δ-AlO2H (space group Pmn21) by DFT (r2SCAN) → formation energy -2.47 eV/atom [experiment: Al2O3(H2O) (boehmite, Cmcm): formation enthalpy = -1980.7 kJ/mol (298 K)]
ordered Hf0.5Zr0.5Se (space group P-6m2) by DFT (r2SCAN) → formation energy -1.44 eV/atom
BeAg2SiTe4 (space group I-42m) by hybrid DFT (HSE06) → formation energy -0.20 eV/atom
sodium scandium sulfide (NaSc3S4) (space group R-3m) by DFT-PBEsol → formation energy -1.90 eV/atom
sodium lanthanum ruthenium oxide (NaLa3RuO6) (space group R-3c) by DFT-PBEsol → formation energy -2.67 eV/atom
intermetallic WMo2Tc (space group Fm-3m) by DFT (r2SCAN) → formation energy 0.06 eV/atom
NbNF (space group I41md) by DFT (r2SCAN) → formation energy -1.69 eV/atom
NdAg2Zn2As3O12 (space group I41/acd) by DFT (r2SCAN) → formation energy -1.59 eV/atom